Computed values

crystal & symmetry & case & functional & remark & result & experiment \\
\hline
Mn$_{4}$NiCo$_{3}$ & Im-3m & - & AM05 & doubtful: it includes the strain energy of another functional's geometry & energy of mixing from NiMn and CoMn in the Pm-3m structure 9.195 meV/atom & - \\
Y$_{2}$CaSe$_{4}$ & P2/m & P incorporated on the Se sublattice (5-fold site), 1 out of 16 & DFT-r2SCAN & - & net spin moment of the cell 1 μB & - \\
MgInBr3 & Pnma & - & DFT-HSE06 & - & theoretical smallest direct gap 3.135 eV & - \\
V$_{3}$ZrC$_{4}$ & R-3m & O incorporated on the C sublattice (next to 6 V), 1 out of 16 & DFT-r2SCAN & - & lattice constant a 3.043 Å; lattice constant c 29.66 Å; mean distance from the doped site to its 6 nearest neighbours 2.224 Å; change in volume per atom 0.321 % & - \\
L12 Pt$_{3}$Co & - & Na incorporated on the Co sublattice, 1 out of 8 & DFT-HSE06 & - & density of states within about 0.4 eV of the Fermi level 0.571 states/eV per atom; spin polarisation near the Fermi level -2.86 %; net spin moment of the cell 22.77 μB; largest spin moment on one atom 2.541 μB & - \\
ordered Hf$_{0.5}$Zr$_{0.5}$S$_{1.25}$Te$_{0.75}$ & P1 & - & r²SCAN+D3(BJ) & - & density of states within about 0.4 eV of the Fermi level 0.185 states/eV per atom & - \\
ordered In$_{0.4}$Al$_{0.6}$P & Cm & neutral In-on-P antisite (site 5 of 5), supercell of 30 atoms & rSCAN & - & net spin moment of the cell 2 μB; largest spin moment on one atom 0.356 μB & - \\
Hf$_{2}$Be$_{17}$ & R-3m & - & DFT-r2SCAN & - & lattice constant a 7.467 Å; lattice constant c 10.89 Å & a = 7.494, c = 10.93 Å (Nb2Be17 type) \\
GaIn$_{5}$Se$_{3}$S$_{3}$ & Cm & two-dimensional structure, 1 ML & optPBE-vdW & - & hole mass (harmonic mean over directions) 2.773 m_e & - \\
ThSi2-type YSi$_{2}$ & I4$_{1}$/amd & - & DFT (LDA) & - & density of states within about 0.4 eV of the Fermi level 0.416 states/eV per atom & - \\
PbSnSe2 & P-1 & P substituting for Se (next to 2 Pb and 4 Sn), 1 in 12 & DFT-PBEsol & - & substitution energy 1.16 eV & - \\
NiPt$_{2}$Ti$_{3}$Si$_{3}$ & P3m1 & (11-20) facet, 4.1 Å thick film & r²SCAN+rVV10 & - & electron affinity 4.11 eV & - \\
ZnPt$_{5}$Sc$_{2}$ & Pbam & - & DFT-PBEsol & - & lowest optical phonon at the zone centre (negative if imaginary) 54.01 cm⁻¹ & - \\
VZr$_{2}$Hf$_{2}$Se$_{10}$ & C2/m & - & HSE06+D3(BJ) & - & magnetic moment 0.09 μB per atom & - \\
ordered W$_{0.5}$Mo$_{1.5}$N & P-4m2 & neutral missing Mo atom (site 2 of 3), 24-atom host supercell, chemical potentials taken from the elemental phases & rVV10 & doubtful: it includes the strain energy of another functional's geometry & formation energy 0.73 eV & - \\
Au$_{2}$AgNa$_{3}$C$_{6}$ & C2/m & - & MS-PBEl & - & formation energy 0.25 eV per atom & - \\
CuCo$_{3}$ & Pmmn & - & SevenNet-0 (machine-learned potential) & - & shear modulus (Hill average) 56.81 GPa; Young's modulus (Hill average) 153.0 GPa; highest zone-centre vibration of the computed cell 265.3 cm⁻¹; Poisson's ratio (Hill average) 0.347; longitudinal speed of sound in a polycrystal 5.168 km/s; transverse speed of sound in a polycrystal 2.503 km/s & - \\
W$_{5}$Ta$_{4}$ & I4/mmm & vanadium incorporated on the W sublattice (next to 8 W), 1 out of 15 & vdW-DF3-opt2 & - & density of states within about 0.4 eV of the Fermi level 0.730 states/eV per atom & - \\
ordered Ga$_{0.8}$Al$_{0.2}$P$_{0.6}$As$_{0.4}$ & R3m & - & DD-r²SCANH & - & theoretical widest gap near the Fermi level 2.177 eV; theoretical gap between filled and empty levels 2.177 eV & - \\
MoNb$_{3}$Zr$_{2}$N$_{6}$ & Amm2 & - & DFT-PBEsol & - & formation energy -1.33 eV per atom & - \\
MnPdNiGa & I-4m2 & (100) surface, 3.8 Å film & MGGAC & - & work function 4.30 eV & - \\
InSbTe$_{2}$ & R-3m & (10-10) facet, 3.8 Å thick film & DFT-r2SCAN & - & surface energy 0.33 J/m² & - \\
ilmenite-type TiZnO$_{3}$ & R-3 & Ag incorporated on the Zn sublattice, 1 out of 8 & r²SCAN+D3(BJ)-ATM & - & net spin moment of the cell 1 μB; largest spin moment on one atom 0.449 μB & - \\
CuLaMg & P-62m & (10-10) facet, 19.8 Å thick film & DFT (LDA) & - & density of states within about 0.2 eV of the Fermi level 1.024 states/eV per atom & - \\
TiFeCoSn & F-43m & (110) surface, 6.3 Å film & DFT (LDA) & doubtful & density of states within about 0.2 eV of the Fermi level 1.172 states/eV per atom; spin polarisation near the Fermi level -26.86 %; largest spin moment on one atom 1.991 μB & - \\
GaAg$_{3}$Ca$_{3}$ & P-1 & Cd incorporated on the Ga sublattice, 1 out of 4 & DFT-r2SCAN & - & density of states within about 0.4 eV of the Fermi level 0.544 states/eV per atom & - \\
Mn2Ta2O7 & C2/m & Hf substituting for Ta, 1 in 6 & r²SCAN50 & not the ground state & theoretical widest gap near the Fermi level 3.664 eV; theoretical gap between filled and empty levels 2.318 eV; net spin moment of the cell 29 μB; largest spin moment on one atom 4.481 μB & - \\
Hf$_{5}$YN$_{6}$ & C2/m & - & PET-OMat-S (machine-learned potential) & - & shear modulus (Hill average) 143.3 GPa; Young's modulus (Hill average) 357.2 GPa; Poisson's ratio (Hill average) 0.246; longitudinal speed of sound in a polycrystal 5.898 km/s; transverse speed of sound in a polycrystal 3.422 km/s; elastic Debye temperature 493.2 K & - \\
ordered Sc$_{0.125}$In$_{0.875}$N & C2/m & O incorporated on the N sublattice (site 1 of 4), 1 out of 16 & DFT-r2SCAN & - & theoretical widest gap near the Fermi level 0.513 eV; theoretical gap between filled and empty levels 0.000 eV & - \\
Zn$_{7}$Ni$_{5}$Zr & C2 & neutral Zn-on-Ni antisite (11-fold site), 26-atom host supercell, chemical potentials taken from the elemental phases & DFT-HSE06 & doubtful: it includes the strain energy of another functional's geometry & formation energy 0.29 eV & - \\
Ti$_{6}$NO & R-3 & neutral missing N atom, 32-atom host supercell, chemical potentials taken from the elemental phases & DFT-HSE06 & doubtful: it includes the strain energy of another functional's geometry & formation energy 4.18 eV & - \\
CdZn$_{5}$S$_{2}$SeTe$_{3}$ & Cm & - & Stillinger-Weber (force field) & - & volume 25.4 Å³ per atom & - \\